First-principles data

LDA run on w-GaN:B with B at 4.17% of cation sites, stress-free, one quasi-random Ga46B2N48 cell, single domain (remark: not checked against measurements) finished: piezoelectric constant e33 = 0.78 C m⁻², piezoelectric constant e31 = -0.45 C m⁻², piezoelectric constant e15 = -0.30 C m⁻², e31,f = -0.64 C m⁻²
HSE06 run on w-GaN:Fe with Fe at 8.33% of cation sites, stress-free, one quasi-random Ga44Fe4N48 cell, single domain (remark: not checked against measurements) finished: piezoelectric constant e33 = 0.76 C m⁻², piezoelectric constant e31 = -0.40 C m⁻², piezoelectric constant e15 = -0.27 C m⁻², e31,f = -0.60 C m⁻²
PBEsol run on wurtzite GaN with Ca on 8.33% of the cation sites and Zr on 8.33% of the cation sites, (0001) film at +2% biaxial strain, one quasi-random Ga40Ca4Zr4N48 cell, single domain (remark: not checked against measurements) finished: piezoelectric constant e33 = 1.52 C m⁻², piezoelectric constant e31 = -0.30 C m⁻², piezoelectric constant e15 = -0.20 C m⁻², e31,f = -0.88 C m⁻²
r2SCAN run on magnesium- and tungsten-codoped wurtzite AlN, with 25% and 8.33% of cation sites occupied, respectively, stress-free, one quasi-random Al32Mg12W4N48 cell, single domain (remark: not checked against measurements) finished: piezoelectric constant e33 = 1.75 C m⁻², piezoelectric constant e31 = -0.51 C m⁻², piezoelectric constant e15 = -0.26 C m⁻², e31,f = -1.22 C m⁻²
PBEsol run on w-AlN:In with In at 33.3% of cation sites, (0001) film at +2% biaxial strain, one quasi-random Al32In16N48 cell, single domain (remark: not checked against measurements) finished: piezoelectric constant e33 = 1.66 C m⁻², piezoelectric constant e31 = -0.49 C m⁻², piezoelectric constant e15 = -0.28 C m⁻², e31,f = -1.08 C m⁻²
r2SCAN run on polar orthorhombic (Pca21) HfO2 with La on 6.25% of the cation sites and Mo on 3.12% of the cation sites, stress-free, one quasi-random Hf29La2MoO64 cell, single domain, axis 1 the long one and 3 along the polarization as counted from fluorite (remark: not checked against measurements) finished: piezoelectric constant e33 = -1.70 C m⁻², piezoelectric constant e31 = -2.86 C m⁻², piezoelectric constant e32 = -1.82 C m⁻², piezoelectric constant e15 = -0.41 C m⁻², piezoelectric constant e24 = 0.55 C m⁻²
LDA run on polar orthorhombic (Pca21) ZrO2 with Ge on 6.25% of the cation sites, (001) film at -2% biaxial strain, one quasi-random Zr30Ge2O64 cell, single domain, axis 1 the long one and 3 along the polarization as counted from fluorite (remark: not checked against measurements) finished: piezoelectric constant e33 = -1.47 C m⁻², piezoelectric constant e31 = -0.96 C m⁻², piezoelectric constant e32 = -2.23 C m⁻², piezoelectric constant e15 = -0.05 C m⁻², piezoelectric constant e24 = 1.02 C m⁻²
LDA run on Ce-doped polar orthorhombic ZrO2 (Pca2₁) with Ce on 6.25% of cation sites, (001) film at +1% biaxial strain, one quasi-random Zr30Ce2O64 cell, single domain, axis 1 the long one and 3 along the polarization as counted from fluorite (remark: not checked against measurements) finished: piezoelectric constant e33 = -2.16 C m⁻², piezoelectric constant e31 = -1.56 C m⁻², piezoelectric constant e32 = -1.78 C m⁻², piezoelectric constant e15 = -0.24 C m⁻², piezoelectric constant e24 = 0.71 C m⁻²
LDA run on w-Ga0.75Sc0.25N:Al with Al at 8.33% of cation sites, stress-free, one quasi-random Ga32Sc12Al4N48 cell, single domain (remark: not checked against measurements) finished: piezoelectric constant e33 = 1.68 C m⁻², piezoelectric constant e31 = -0.58 C m⁻², piezoelectric constant e15 = -0.29 C m⁻², e31,f = -1.38 C m⁻²
r2SCAN+rVV10 run on Ce-doped polar orthorhombic Hf0.5Zr0.5O2 (Pca2₁) with Ce on 3.12% of cation sites, stress-free, one quasi-random Zr16Hf15CeO64 cell, single domain, axis 1 the long one and 3 along the polarization as counted from fluorite (remark: not checked against measurements) finished: piezoelectric constant e33 = -1.59 C m⁻², piezoelectric constant e31 = -1.61 C m⁻², piezoelectric constant e32 = -1.68 C m⁻², piezoelectric constant e15 = -0.23 C m⁻², piezoelectric constant e24 = 0.68 C m⁻²
r2SCAN run on Ti-doped polar orthorhombic Hf0.5Zr0.5O2 (Pca2₁) with Ti on 6.25% of cation sites, (111) film at -1% biaxial strain, one quasi-random Hf15Zr15Ti2O64 cell, single domain, axis 1 the long one and 3 along the polarization as counted from fluorite (remark: not checked against measurements) finished: piezoelectric constant e33 = -1.71 C m⁻², piezoelectric constant e31 = -2.28 C m⁻², piezoelectric constant e32 = -1.99 C m⁻², piezoelectric constant e15 = -0.41 C m⁻², piezoelectric constant e24 = 0.72 C m⁻²
PBEsol run on wurtzite GaN with Ca on 12.5% of the cation sites and Zr on 12.5% of the cation sites, stress-free, one quasi-random Ga36Ca6Zr6N48 cell, single domain (remark: not checked against measurements) finished: piezoelectric constant e33 = 1.42 C m⁻², piezoelectric constant e31 = -0.49 C m⁻², piezoelectric constant e15 = -0.27 C m⁻², e31,f = -1.14 C m⁻²
LDA run on polar o-HfO2 with 3.12% of the cations replaced by Ba and 1.56% of the O sites left vacant as compensation, stress-free, one quasi-random Hf31BaO63 cell, single domain, axis 1 the long one and 3 along the polarization as counted from fluorite (remark: not checked against measurements) finished: piezoelectric constant e33 = -1.51 C m⁻², piezoelectric constant e31 = -1.27 C m⁻², piezoelectric constant e32 = -1.54 C m⁻², piezoelectric constant e15 = -0.17 C m⁻², piezoelectric constant e24 = 0.62 C m⁻²
PBEsol run on zinc- and zirconium-codoped wurtzite GaN, with 8.33% and 8.33% of cation sites occupied, respectively, (0001) film at 0% biaxial strain, one quasi-random Ga40Zn4Zr4N48 cell, single domain (remark: not checked against measurements) finished: piezoelectric constant e33 = 1.19 C m⁻², piezoelectric constant e31 = -0.51 C m⁻², piezoelectric constant e15 = -0.29 C m⁻², e31,f = -0.89 C m⁻²
r2SCAN run on polar o-Hf0.5Zr0.5O2 with 6.25% of the cations replaced by Y and 1.56% of the O sites left vacant as compensation, (001) film at -2% biaxial strain, one quasi-random Hf15Zr15Y2O63 cell, single domain, axis 1 the long one and 3 along the polarization as counted from fluorite (remark: not checked against measurements) finished: piezoelectric constant e33 = -0.68 C m⁻², piezoelectric constant e31 = -0.68 C m⁻², piezoelectric constant e32 = -1.60 C m⁻², piezoelectric constant e15 = -0.02 C m⁻², piezoelectric constant e24 = 0.78 C m⁻²
LDA run on lithium- and tantalum-codoped wurtzite GaN, with 12.5% and 12.5% of cation sites occupied, respectively, stress-free, one quasi-random Ga36Li6Ta6N48 cell, single domain (remark: not checked against measurements; the gap is narrow, which makes responses unsure; functionals disagree widely) finished: piezoelectric constant e33 = -0.08 C m⁻²